{"compound": "zinc-blende gallium monoarsenide", "system": "substitutional nitrogen impurity at the arsenic site neighboring a substitutional zinc impurity at the gallium site (NAs–ZnGa), defect charge -1, point group C3v", "method": "PBEsol at r2SCAN's lattice", "average N–Ga bond length (3 bonds of the defect N, 64-site supercell, single k-point) [Å]": 2.026}